Crystal, Symmetry, Case, Theory, Density of states within about 0.4 eV of the Fermi energy [states/eV per atom]
InZnAgTi, P4mm, "cadmium on the indium site, sublattice concentration 1/8", r2SCAN+D3(BJ)-ATM, 0.556
Rh5Mo4W, P4/mmm, "palladium on the rhodium site (site 3 of 3), 10% Pd-doped", PBEsol, 0.652